When ordered ZnSe0.2Te0.8 [R3m] is calculated with Stillinger-Weber (force field), the atomic volume is 27 A^3/atom.